SOGGA gives a (010) film of BaIr2Sn2 (about 12 Å thick (on the ordered crystal's own axes), with Si for the outermost Sn) a density of states within about 0.2 eV of the Fermi level of 0.453 states/eV per atom.

WC predicts that a neutral Ca vacancy (13-fold site) in Ca6ZnAl (C2/m) (32-atom cell, from the pure elements) (remark: doubtful: it includes the strain energy of another functional's geometry) has a formation energy of 2.19 eV.

DFT-LDA gives the (100) surface of CoNiSi4 (Pmmn) (3.8 Å film) (remark: doubtful: it includes the strain energy of another functional's geometry) a surface energy of 1.89 J/m².

HSE predicts that the (10-10) surface of YPdZn (P-62m) (12.5 Å film) has a work function of 3.17 eV.

GGA-PBEsol predicts that a neutral Fe-on-Yb antisite defect (Fe(Yb)) in MgCu2-type Fe2Yb (24-atom supercell) (remark: doubtful) has a density of states within about 0.4 eV of the Fermi level of 3.335 states/eV per atom.

GGA-PBEsol gives As replacing Si (As(Si)) in EuPt2Si2 (C2/m, no. 12) (1 of 12 replaced) a lattice constant a of 5.596 Å, a lattice constant b of 9.950 Å, a lattice constant c of 4.206 Å, a mean distance from the doped site to its 5 nearest neighbours of 2.579 Å and a change in volume per atom of 0.843 %.

vdW-DF2 predicts that Al4As5GaIn3Sb3 (Pm, no. 6) has a volume of 30.4 Å³ per atom.

GAM predicts that the (100) surface of MgCu2SiSe4 (I-42m) (11.3 Å film) (remark: doubtful: it includes the strain energy of another functional's geometry) has a surface energy of 0.60 J/m².

SG4 predicts that GeN2Ti3 (P63/mmc, no. 194) has a density of states within about 0.4 eV of the Fermi level of 0.455 states/eV per atom.

GGA-PBEsol gives Hf replacing Ir (Hf(Ir)) in α-IrLi2O3 (1 of 6 replaced) a substitution energy of -7.61 eV.

r²SCAN gives a neutral Sc vacancy defect (Vac(Sc)) (site 2 of 2) in Al2InN6Sc3 (C2/m, no. 12) (36-atom supercell) a mean outward shift of the defect site's first shell of neighbours of 0.089 Å and a largest shift of a host atom of 0.131 Å.

r²SCAN gives CuLaNiSi2(100) surface (I-4m2, no. 119) (4.1 Å thick film) a mean distance to the nearest neighbour of 2.393 Å, a distance between the film's outermost nuclei of 2.506 Å and a shortest distance between two atoms of 2.245 Å.

HSE gives Bi replacing Se (Bi(Se)) (site 1 of 3) in a sheet of Hf2PtS3Se3 (1 of 9 replaced) (remark: doubtful) a work function of 4.99 eV.

GGA-PBEsol gives a neutral Ru-on-Al antisite defect (Ru(Al)) (13-fold site) in Al6Ga2Ru (P31m, no. 157) (27-atom supercell) a density of states within about 0.4 eV of the Fermi level of 0.372 states/eV per atom.

HSE03 gives Co7Al11Ge (P-1) (far pair) a density of states within about 0.4 eV of the Fermi level of 0.234 states/eV per atom.

HSE03 gives a (010) film of Ca3PdCu (about 8 Å thick (on the ordered crystal's own axes), with La for the outermost Ca) a calculated band gap of 0.00 eV.

r²SCAN gives Cu19Pd (P4/mmm, no. 123) (remark: doubtful: the k-mesh, or the interpolation on it, may be too coarse) a lattice constant a of 3.617 Å and a lattice constant c of 17.77 Å.

r²SCAN gives neutral interstitial Cu (Cu(i)) in AgCuIn4 (Cccm, no. 66) (36-atom supercell) a largest shift of a host atom of 0.740 Å.

HSE06+D3(BJ) gives Br replacing Te (Br(Te)) (site 3 of 3) in Pt5Se7Te3 (P1, no. 1) (1 of 6 replaced) (remark: doubtful: it includes the strain energy of another functional's geometry) a substitution energy of 0.87 eV.

r²SCAN gives Pd replacing Ru (Pd(Ru)) in AlRu4TaTi2 (P4/mmm, no. 123) (1 of 16 replaced) a lattice constant a of 4.350 Å, a lattice constant c of 6.145 Å, a mean distance from the doped site to its 8 nearest neighbours of 2.697 Å and a change in volume per atom of 0.315 %.

rVV10 predicts that a neutral W vacancy defect (Va(W)) (next to 6 Se) in S4Se4VW3 (P3m1, no. 156) (36-atom supercell) has a density of states within about 0.4 eV of the Fermi level of 0.378 states/eV per atom, a spin polarisation near the Fermi level of -11.64 %, a net spin moment of the cell of 2.671 μB and a largest spin moment on one atom of 0.801 μB.

HSE12s gives antifluorite CMg2(111) surface (9.4 Å thick film) (remark: doubtful: it includes the strain energy of another functional's geometry) a surface energy of 0.99 J/m².

GGA-PBEsol gives Ta substituting for Nb in KNbO3 (Amm2) (1 in 8) a substitution energy of -0.66 eV.

PET-MAD-S 1.6 (machine-learned potential) gives F4K2Zn(100) surface (I4/mmm, no. 139) (10.2 Å thick film) a surface energy of 0.44 J/m².